When PdGe (P213, #198) (P = 15 GPa) is calculated with optB88-vdW, the softest optical mode frequency at q = 0 (negative if unstable) is 70.26 cm^-1.